the second transition state in the aqueous cleavage of the Si-N bond of Si(OH)2-NH in the ring Si(OH)2NH(SiH2NH)3 (a cluster model of silicon nitride) by HF (3 further explicit waters, etchant at 1 mol/L, associative path; at this point: Si-N breaks) was studied in B3LYP-D4/C-PCM, where its Si–N distance to the leaving group equals 2.412 angstrom and its imaginary frequency magnitude equals 180 1/cm.

transition state 1 of the aqueous Si(NH2)3-NH2 + H3PO4 reaction (Si-N cleavage, silicon nitride cluster model) (3 further explicit waters, etchant at 1 mol/L, associative path; at this point: Si-O forms and H transfer) was studied in B3LYP-D4/C-PCM, where its Si–N distance to the leaving group equals 1.690 angstrom, its imaginary frequency magnitude equals 34 1/cm, its incipient Si–O bond length equals 2.772 angstrom and its bond angle between the attacking and departing groups equals 78 deg.

Within B3LYP-D4/C-PCM, the first transition state in the aqueous cleavage of the Si-N bond of Si(NHSiH3)2(OH)-NHSiH3 (a cluster model of silicon nitride) by water (helped by HF) (3 further explicit waters, etchant at 1 mol/L, associative path; at this point: Si-O forms) is found to have a Si–N distance to the leaving group of 1.892 angstrom, an imaginary frequency magnitude of 44 1/cm, an incipient Si–O bond length of 2.788 angstrom and a bond angle between the attacking and departing groups of 176 deg.

Within B3LYP-D4/C-PCM, the second intermediate formed during Si–N scission of the Si3N4 model cluster Si(NHSiH3)3-NH2 by NH2O⁻ in water (3 further explicit waters, etchant at 1 mol/L, associative path; at this point: adduct) is found to have a Si–N distance to the leaving group of 2.059 angstrom, a length of the new Si-O bond of 1.704 angstrom and an angle between the newly formed bond and the leaving-group bond of 82 deg.

Within B3LYP-D4/C-PCM, the second intermediate in the aqueous cleavage of the Si-N bond of Si(NH2)2-NH in the ring Si(NH2)2NH(SiH2NH)2 (a cluster model of silicon nitride) by HF (3 further explicit waters, etchant at 1 mol/L, associative path; at this point: adduct) is found to have a Si–N distance to the leaving group of 1.741 angstrom, a length of the new Si-F bond of 1.714 angstrom and an angle between the newly formed bond and the leaving-group bond of 92 deg.

the first intermediate in the aqueous cleavage of the Si-N bond of SiCl(OH)2-NHSiH3 (a cluster model of nitride with leftover Cl) by water (3 further explicit waters, in pure water, associative path; at this point: adduct) was studied in B3LYP-D4/C-PCM, where its Si–N distance to the leaving group equals 1.713 angstrom.

Within B3LYP-D4/C-PCM, the fifth transition state in the aqueous cleavage of the Si-N bond of SiF3-NHSiH3 (a cluster model of silicon nitride) by water (helped by H3PO4) (3 further explicit waters, etchant at 1 mol/L, associative path; at this point: Si-O breaks) is found to have a Si–N distance to the leaving group of 1.883 angstrom and an imaginary frequency magnitude of 47 1/cm.

the second intermediate in the aqueous cleavage of the Si-N bond of Si(NHSiH3)(OH)2-NHSiH3 (a cluster model of silicon nitride) by F⁻ (3 further explicit waters, etchant at 1 mol/L, associative path; at this point: adduct) was studied in B3LYP-D4/C-PCM, where its Si–N distance to the leaving group equals 2.017 angstrom, its length of the new Si-F bond equals 1.727 angstrom and its angle between the newly formed bond and the leaving-group bond equals 174 deg.

the third transition state in the aqueous cleavage of the Si-N bond of Si(NH2)2(OH)-NHSiH3 (a cluster model of silicon nitride) by F⁻ (3 further explicit waters, etchant at 1 mol/L, associative path; at this point: Si-N breaks and H transfer) was studied in B3LYP-D4/C-PCM, where its Si–N distance to the leaving group equals 2.402 angstrom and its imaginary frequency magnitude equals 162 1/cm.

Within B3LYP-D4/C-PCM, the second transition state in the aqueous cleavage of the Si-N bond of Si(NHSiH3)2(NH2)-NHSiH3 (a cluster model of silicon nitride) by acid hydrolysis with H3O⁺ (3 further explicit waters, etchant at 1 mol/L, associative path; at this point: H transfer) is found to have a Si–N distance to the leaving group of 1.758 angstrom and an imaginary frequency magnitude of 486 1/cm.

the first intermediate in the aqueous cleavage of the Si-N bond of Si(NH2)3-NHSiH3 (a cluster model of silicon nitride) by water (helped by H2PO4⁻) (3 further explicit waters, etchant at 1 mol/L, associative path; at this point: adduct) was studied in B3LYP-D4/C-PCM, where its Si–N distance to the leaving group equals 1.739 angstrom, its length of the new Si-O bond equals 1.857 angstrom and its angle between the newly formed bond and the leaving-group bond equals 90 deg.

Within B3LYP-D4/C-PCM, the second transition state in the aqueous cleavage of the Si-N bond of Si(NH2)2(OH)-NHSiH3 (a cluster model of silicon nitride) by HF with H3O⁺ (3 further explicit waters, etchant at 1 mol/L, its parts already together, associative path; at this point: 2 H transfers) is found to have a Si–N distance to the leaving group of 1.724 angstrom and an imaginary frequency magnitude of 408 1/cm.

Within B3LYP-D4/C-PCM, the first transition state in the aqueous cleavage of the Si-N bond of Si(OH)3-N(CH3)2 (a cluster model of SiCN) by F⁻ (3 further explicit waters, etchant at 1 mol/L, associative path; at this point: Si-F forms) is found to have a Si–N distance to the leaving group of 1.921 angstrom, an imaginary frequency magnitude of 193 1/cm, an incipient Si–F bond length of 2.294 angstrom and a bond angle between the attacking and departing groups of 167 deg.

the second transition state in the aqueous cleavage of the Si-N bond of SiF3-N(SiH3)2 (a cluster model of silicon nitride) by HF2⁻ with NH4⁺ (3 further explicit waters, etchant at 1 mol/L, its parts already together, associative path; at this point: Si-F forms and H transfer) was studied in B3LYP-D4/C-PCM, where its Si–N distance to the leaving group equals 1.756 angstrom, its imaginary frequency magnitude equals 88 1/cm, its incipient Si–F bond length equals 2.402 angstrom and its bond angle between the attacking and departing groups equals 179 deg.

the transition state of the gas-phase protolysis Si(CH3)3(N(CH3)2) + HCl → SiCl(CH3)3 + HN(CH3)2 (on the singlet potential energy surface) was studied in ωB97X-D3(BJ), where its d(Si–N) of the breaking bond equals 2.07 angstrom, its Mayer bond order of the breaking Si–N bond equals 0.60, its d(H–Cl) of the breaking bond equals 2.20 angstrom, its Mayer bond order of the breaking H–Cl bond equals 0.09, its d(Si–Cl) of the forming bond equals 2.37 angstrom and its MBO(Si···Cl) for the bond being formed equals 0.71.

Within ωB97X-D3(BJ), gaseous Si(NMe2)4 (name: tetrakis(dimethylamino)silane) is found to have a distance from the silicon centre to a ligand nitrogen atom of 1.721 angstrom, a smallest ∠(N–Si–N) of 105 deg and a maximum bond angle θ(N-Si-N) of 112 deg.